gas-phase reaction Rh(Me-amd)(CO)2 + NH3 → Rh(NH2)(CO)2 + HMe-amd, Me-amd: N,N'-dimethylacetamidinato; transition-state theory on ωB97M(2)//PBE0-D3(BJ) (remark: not checked against measurements; the saddle lies below the separated products; the reactants first form a complex; the barrier from the reactants' complex may be much higher); log10 of the effective first-order rate constant in s⁻¹ for 100 Pa of coreactant at 400 °C: -2.0
gas-phase reaction NiF2 + SiH4 → NiHF + SiH3F; transition-state theory on ωB97M(2)//PBE0-D3(BJ) (remark: not checked against measurements; oxidative addition wasn't searched); log10 of the effective first-order rate constant in s⁻¹ for 100 Pa of coreactant at 200 °C: 2.9